intermetallic CaZnGa3(1 0 0) surface (I4mm, #107), 8.3 Å thick / r2SCAN / mean distance to the nearest neighbour 2.678 Å / distance between the film's outermost nuclei 6.664 Å / shortest distance between two atoms 2.510 Å
intermetallic MoFeIr6 (P4/mmm, #123), neutral Fe-on-Ir antisite defect (Fe_Ir) (next to 2 Fe, 8 Ir and 2 Mo), pure-element reservoirs, 32-atom supercell / r²SCAN+rVV10 (remark: not the ground state; doubtful: it includes the strain energy of another functional's geometry) / formation energy 0.4 eV
ZrTiO4 (P2/c), Hf substituting for Zr, 1 in 4 / PET-OMat-S (machine-learned potential) / substitution energy -0.3 eV
intermetallic MgZr6Bi2(10-10) surface (P-62m, #189), 20.2 Å thick / HSE06 / calculated band gap 0.0 eV
barium magnesium oxide (Ba2MgO3) (C2/c, #15), As incorporated on the O sublattice (As_O) (site 1 of 4), 1 out of 12 / HSE06 (remark: doubtful: the k-mesh, or the interpolation on it, may be too coarse) / calculated widest gap near the Fermi level 2.041 eV / net spin moment of the cell 0.000 μB / largest spin moment on one atom 0.000 μB
calcium yttrium selenide (CaYSe2) (P4/mmm, #123), Zr incorporated on the Ca sublattice (Zr_Ca), 1 out of 8 / HSE06 / substitution energy 2.1 eV
intermetallic LaAu2Ag2(1 0 0) surface (I4/mmm, #139), 4.0 Å thick / HISS / work function 4.0 eV
intermetallic CrAu8 (I4/mmm, #139) / PET-OMat-S (machine-learned potential) / bulk modulus 126 GPa
barium silver gold antimonide (Ba2AgAu4Sb3) (C222, #21), Mg incorporated on the Au sublattice (Mg_Au) (site 3 of 3), 1 out of 12 / r2SCAN / substitution energy 0.4 eV
intermetallic Ta2CrFe2Ru (C2/m, #12) / PBEsol / density 12.97 g/cm³ / mean distance to the nearest neighbour 2.513 Å / lattice constant a 8.173 Å / lattice constant b 4.845 Å / lattice constant c 4.827 Å / β of the conventional cell 122.9 °
Sr2ZnNSb (P2_1/m, #11), neutral vacancy on the Sb sublattice (V_Sb), supercell size: 30 atoms / PBEsol0 / calculated widest gap near the Fermi level 0.839 eV / calculated gap between filled and empty levels 0.000 eV / net spin moment of the cell 1 μB / largest spin moment on one atom 0.062 μB
ordered Cd0.5Zn0.5O(0 1 0) surface (Cmc2_1, #36), 12.6 Å thick / r²SCAN+SOC / electron affinity 5.1 eV